{"compound": "MoSeS", "space_group": "P-6m2", "system": "+1.5% biaxial strain in the (0001) plane, other dimensions held", "method": "GFN1-xTB (tight binding)", "remark": "doubtful: it relaxed to a cell whose proportions differ from the given one's by over 8%", "average electron effective mass [m_e]": 1.06}